{"compound": "Ta2Nb", "space_group": "I4/mmm, no. 139", "system": "neutral interstitial O, 27-atom simulation cell, Nb-rich chemical potentials", "method": "SevenNet-l3i5 (machine-learned potential)", "defect formation energy [eV]": 0.17}
{"compound": "(101)-oriented NaTlO2 surface", "space_group": "I4_1/amd, no. 141", "system": "12.8 Å thick layer", "method": "HSE06 hybrid DFT", "ionization potential [eV]": 5.41}
{"compound": "Ca2Rh2SiGeN2", "space_group": "P2_1/m, no. 11", "method": "DFT (PBEsol)", "density of states within about 0.4 eV of the Fermi level [states/eV per atom]": 0.210}
{"compound": "Mg3CdZn2S6", "space_group": "R3m", "system": "Cl substituting for S (site 5 of 6), 1 in 18", "method": "HSE06 hybrid DFT", "remark": "doubtful: the run may have ended in a false, metastable or unconverged electronic or spin state", "calculated widest gap near the Fermi level [eV]": 2.566}
{"compound": "Cd4Sn5GeO16", "space_group": "P-1", "system": "neutral O vacancy (site 7 of 8), 26-atom cell", "method": "HSE06 hybrid DFT", "largest shift of a host atom [Å]": 0.217}
{"compound": "Nb2W2STe7", "space_group": "P3m1, no. 156", "system": "Sb substituting for S, 1-in-4 replacement", "method": "HISS", "density of states within about 0.4 eV of the Fermi level [states/eV per atom]": 0.378}
{"compound": "(100)-oriented KAg2PSe4 surface", "space_group": "I-42m, no. 121", "system": "3.4 Å thick layer", "method": "PET-OMat-S+D3(BJ) (machine-learned potential)", "surface energy [J/m²]": 0.31}
{"compound": "Zr2Nb2Pd", "space_group": "I4/mmm", "system": "(101) surface, 9.8 Å film", "method": "BEEF-vdW", "remark": "doubtful: it includes the strain energy of another functional's geometry", "surface energy [J/m²]": 2.21}
{"compound": "Pt3NiO8", "space_group": "R-3m, no. 166", "method": "rVV10", "volume [Å³ per atom]": 11.9}
{"compound": "Ti5Ru4Zn", "space_group": "P4/mmm, no. 123", "method": "PET-OMat-S (machine-learned potential)", "volume [Å³ per atom]": 14.8}
{"compound": "(001)-oriented theta-CuGa2 surface", "system": "5.8 Å thick layer", "method": "r2SCAN+D3(BJ)", "remark": "doubtful: it includes the strain energy of another functional's geometry", "surface energy [J/m²]": 1.30}
{"compound": "AgCuHgGeS4", "space_group": "I-4, no. 82", "method": "DFT-LDA", "calculated gap between filled and empty levels [eV]": 0.130}
{"compound": "MgYAl", "system": "thin film exposing the (10-10) face, approximately 9 Å thick, with Sc on the outermost Y sites", "method": "HSE06 hybrid DFT", "calculated band gap [eV]": 0.00}
{"compound": "Ag2InSnTe4", "space_group": "I-42m", "system": "Ti substituting for Sn, 1 in 4", "method": "HSE06 hybrid DFT", "net spin moment of the cell [μB]": 1.548, "largest spin moment on one atom [μB]": 0.934}
{"compound": "(001)-oriented TaRh surface", "space_group": "P2/m, no. 10", "system": "18.1 Å thick layer", "method": "DFT (PBEsol)", "density of states within about 0.2 eV of the Fermi level [states/eV per atom]": 0.988}
{"compound": "Pb3Zr2TiO9", "space_group": "Amm2", "system": "neutral Pb vacancy (site 2 of 2), 30-atom cell, from the pure elements", "method": "AM05", "remark": "doubtful: it includes the strain energy of another functional's geometry", "defect formation energy [eV]": 4.39}
{"compound": "Tl2Pb2Se3", "space_group": "C2/m", "method": "HSE06 hybrid DFT", "volume [Å³ per atom]": 32.6}
{"compound": "Tl2MnBr6", "space_group": "Fm-3m", "method": "r2SCANh", "largest spin moment on one atom [μB]": 3.322}
{"compound": "Ir2Ga", "space_group": "P2/m, no. 10", "system": "Co substituting for Ir (next to 6 Ga and 7 Ir), 1-in-16 replacement", "method": "r2SCAN meta-GGA", "lattice constant a [Å]": 4.614, "lattice constant b [Å]": 2.792, "lattice constant c [Å]": 6.554, "mean distance from the doped site to its 13 nearest neighbours [Å]": 2.729, "change in volume per atom [%]": -0.980}
{"compound": "Ti4W4Co4Ni3Pt", "space_group": "Immm, no. 71", "method": "r2SCAN meta-GGA", "density [g/cm³]": 12.07, "mean distance to the nearest neighbour [Å]": 2.562, "lattice constant a [Å]": 7.247, "lattice constant b [Å]": 7.454, "lattice constant c [Å]": 7.813, "mean distance from Pt to its 12 nearest neighbours [Å]": 2.691}
{"compound": "Sr3LaIn4", "space_group": "P4/mmm, no. 123", "method": "HSE06 hybrid DFT", "calculated band gap [eV]": 0.00}
{"compound": "Fe9CoPt2", "space_group": "P4/mmm, no. 123", "system": "Ag substituting for Fe (site 3 of 4), 1-in-18 replacement", "method": "PBEsol+DMFT", "largest lasting moment of a d shell in the paramagnet [μB]": 2.527, "largest instantaneous moment of a d shell [μB]": 2.750}
{"compound": "(110)-oriented TaAu2Cu surface", "space_group": "P4mm, no. 99", "system": "8.1 Å thick layer", "method": "r2SCAN meta-GGA", "work function [eV]": 4.58}
{"compound": "Nb4Ir3Rh", "space_group": "Pmmm, no. 47", "system": "neutral Ir vacancy (next to 4 Ir and 8 Nb), 32-atom supercell", "method": "SOGGA", "density of states within about 0.4 eV of the Fermi level [states/eV per atom]": 0.857}
{"compound": "SnHfGe2O7", "space_group": "C2, no. 5", "system": "Ga substituting for Ge, 25% Ga substitution", "method": "r2SCAN meta-GGA", "net spin moment of the cell [μB]": 1, "largest spin moment on one atom [μB]": 0.218}
{"compound": "Ba4NiSbO8", "space_group": "Cmmm", "system": "neutral O vacancy (next to 1 Sb), 28-atom cell", "method": "HSE06 hybrid DFT", "remark": "doubtful: the moment doesn't fit the electron count, so bands are partly filled on this k-mesh", "calculated widest gap near the Fermi level [eV]": 1.624, "calculated gap between filled and empty levels [eV]": 0.000, "net spin moment of the cell [μB]": 3.5, "largest spin moment on one atom [μB]": 1.611}
{"compound": "CoAl6Si2", "space_group": "P-62m, no. 189", "method": "vdW-DF-C09", "remark": "doubtful: it includes the strain energy of another functional's geometry", "energy of formation [eV per atom]": -0.18}
{"compound": "Y8PTe4Se3", "space_group": "R-3m", "system": "neutral Y vacancy (next to 3 Se and 3 Te), 32-atom cell", "method": "r2SCAN meta-GGA", "mean outward shift of the defect site's first shell of neighbours [Å]": -0.018, "largest shift of a host atom [Å]": 0.116}
{"compound": "VNi", "space_group": "Pnma", "method": "r2SCAN meta-GGA", "density of states within about 0.4 eV of the Fermi level [states/eV per atom]": 0.965}
{"compound": "Ba2Tb2Co4O11", "space_group": "Pmmm, no. 47", "system": "neutral Co vacancy (6-fold site), pure-element reservoirs, 38-atom supercell", "method": "DFT (PBEsol)", "defect formation energy [eV]": 1.38}
{"compound": "La2Au4CuGa3", "space_group": "P-4m2", "method": "r2SCAN meta-GGA", "density of states within about 0.4 eV of the Fermi level [states/eV per atom]": 0.521}
{"compound": "Fe2Co3Si3", "space_group": "Amm2", "method": "HISS", "net moment [μB per atom]": 0.96}